{"formula": "TlBiO2", "sg": "Cm", "xc": "HSE06 with spin-orbit coupling", "E_g^dir − E_g (HSE06+SOC) [eV]": 0.13, "valley splitting energy at the top of the valence band with the HSE06 hybrid functional [meV]": 0.000, "Rashba contribution to the spin texture at the conduction band edge (HSE06) [%]": 36}